DFT results

With DFT-PBEsol, we obtain for anatase TiO$_{2}$ co-doped with 1 In and 1 P on Ti sites per 16 formula units (stress-free Pm cell, most stable ordering found, in the frame of the ideal anatase cell with a ≤ b) (remark: not checked against measurements; includes local shifts around the defects) a mean polar displacement of Ti along a of 0.000 Å, a mean polar displacement of Ti along b of 0.012 Å and a mean polar displacement of Ti along c of 0.007 Å.

With r2SCAN+rVV10, we obtain for anatase TiO$_{2}$ co-doped with 1 La and 1 P on Ti sites per 16 formula units (space group P1, fully optimized lattice, most stable atomic arrangement found, axes referred to ideal anatase with a ≤ b) (remark: not checked against measurements; includes local shifts around the defects) a mean polar displacement of Ti along a of 0.000 Å, a mean polar displacement of Ti along b of 0.003 Å and a mean polar displacement of Ti along c of 0.005 Å.